Simulation summary

compound; symmetry; system; method; remark; result; experiment
Fe2PtNi9; Cmmm, no. 65; -; LDA; -; calculated E_g 0.0 eV; -
YRe2FeO8; P2/c, no. 13; -; PBE+U; -; calculated E_CBM − E_VBM over the mesh k-points only (may exceed the true E_g, taken as 0 if below 0.1 eV) 0.00 eV; -
BiPS4; I-4, no. 82; -; LDA; -; "crystal density 4.514 g/cm^3; ⟨d_NN⟩ 2.178 angstrom; a-axis lattice constant 6.297 angstrom; lattice parameter c 6.831 angstrom; mean bond length between the Bi site and its 4 nearest neighbours 2.801 angstrom"; BiPS4 (Ibca): density 4.18 g/cm³ (single crystal, directly measured density)
Si7C3Ge4; R3m, no. 160; -3% biaxial strain in the (0001) plane; PBE; -; "a-axis lattice constant 3.459 angstrom; lattice parameter c 63.93 angstrom; crystal density 3.935 g/cm^3; ⟨d_NN⟩ 2.105 angstrom; shortest Ge–neighbor distance in the first coordination shell 2.284 angstrom; longest Ge bond length in the first coordination shell 2.403 angstrom"; -
AlSe; -; sheet, -0.75% uniaxial strain along a shortest lattice vector; r2SCAN; -; "a-axis lattice constant 3.735 angstrom; b-axis length 9.986 angstrom; ⟨d_NN⟩ 2.447 angstrom; thickness d from the bottommost to the topmost atom 3.192 angstrom; shortest Se–neighbor distance in the first coordination shell 2.447 angstrom; longest Se bond length in the first coordination shell 2.480 angstrom"; -
TaTi3Si3Ge; Pmm2, no. 25; -2.4% biaxial strain in the (001) plane; PBEsol; -; "longest Si bond length in the first coordination shell 2.948 angstrom; (001) out-of-plane strain 2.577 %"; -
Si6C5Ge; P3m1; -; GFN1-xTB (tight binding); -; N(E) within ~0.4 eV of E_F 0.186 states/eV per atom; -
LuPd2; I4/mmm, no. 139; -; TPSS; -; N(E) within ~0.2 eV of E_F 0.589 states/eV per atom; -
PbCl2; Fm-3m, no. 225; +1.5% uniaxial strain along [110]; r2SCAN; -; "total energy per atom referenced to zero strain 0.488 meV/atom; tension-positive uniaxial stress 0.416 GPa"; -
γ-Si3N4; Fd-3m, no. 227; +1.5% biaxial strain in the (001) plane, other dimensions held; r2SCAN+D3(BJ); doubtful; orientationally averaged effective hole mass (harmonic average) 0.757 mₑ; -
TaGe; F-43m, no. 216; -; LDA (VWN); -; "N(E) within ~0.2 eV of E_F 0.899 states/eV per atom; mean Fermi velocity ⟨v_F⟩ 3.535 10⁵ m/s"; -
WAl; P-6m2; -; r2SCAN; -; atomic volume 15 Å³/atom; -
zinc-blende AlP; F-43m; -0.75% uniaxial strain along [001]; PET-MAD-S 1.6+D3(BJ) (machine-learned potential); -; atomic volume 20 Å³/atom; -
HgZn2Se3; Immm, no. 71; -; PBEsol; -; N(E) within ~0.2 eV of E_F 0.372 states/eV per atom; -
NbNiSi; P4/nmm, no. 129; -; r2SCAN; -; N(E) within ~0.4 eV of E_F 0.675 states/eV per atom; -
Cu2InAlO4; P-3m1, no. 164; -; r2SCAN; -; calculated E_g^dir 1.860 eV; -
bcc In; -; -; revPBE; -; N(E) within ~0.4 eV of E_F 0.476 states/eV per atom; -
MnO; P42/mmc; on the lattice of CuO; PBE+U; -; calculated E_g 0.0 eV; unstrained MnO (manganosite, Fm-3m): band gap 3.6 eV
HfTaNbC3; P-3m1, no. 164; P-3m1 order with 33% unlike pairs; LAK; -; N(E) within ~0.4 eV of E_F 0.281 states/eV per atom; -
In2Ga3As5; R3m; -; PBEsol; -; "a-axis lattice constant 4.125 angstrom; lattice parameter c 50.67 angstrom; crystal density 5.426 g/cm^3; ⟨d_NN⟩ 2.486 angstrom; shortest In–neighbor distance in the first coordination shell 2.579 angstrom; longest In bond length in the first coordination shell 2.632 angstrom"; -
TaTe4; P4/mcc, no. 124; -; MACE-MPA-0 (machine-learned potential); -; "Voigt–Reuss–Hill shear modulus 24.34 GPa; aggregate Young's modulus Y (VRH) 60.33 GPa; c11 84.14 GPa; c12 29.80 GPa; c13 14.24 GPa; c33 67.84 GPa"; -
LiPdIn2; Fm-3m, no. 225; -; WC; -; atomic volume 18 Å³/atom; -
W3AlC2; P63/mmc, no. 194; -2.4% uniaxial strain along [0001], other dimensions held; PBEsol; -; "N(E) within ~0.4 eV of E_F 0.628 states/eV per atom; total energy per atom referenced to zero strain 9.276 meV/atom; tension-positive uniaxial stress -10.29 GPa"; -
K2ClI; R-3m, no. 166; -; GW (G₀W₀@PBEsol); -; calculated E_g 6.2 eV; -